DFT (PBEsol) gives Ca1 Ge2 Pd1 Rh1 (I-4m2) a D(E) averaged from about 0.2 eV below to about 0.2 eV above EF of 0.553 states/eV per atom, a Hill shear modulus of 42.23 GPa, a Young's modulus (Voigt–Reuss–Hill average) of 112.0 GPa, an elastic stiffness constant C11 of 150.9 GPa, an elastic stiffness constant C12 of 68.85 GPa and an elastic stiffness constant C13 of 92.39 GPa.